First-principles data

compound & system & theory & length of the new Si-O bond in the product [Å] \\
\hline
hydroxylated α-Al2O3(0001), with 15.3 bridging OH per nm² & reaction O-H* + SiHMe(OEt)2 → O-SiHMe(OEt)* + EtOH (first ligand exchange), 1.37 nm² cell & r2SCAN+rVV10 & 1.62 \\
α-cristobalite SiO2(101) with 4.9 single silanols per nm² & reaction O-H* + SiH3Cl → O-SiH3* + HCl (first ligand exchange), 1.63 nm² cell & r2SCAN+rVV10 & 1.65 \\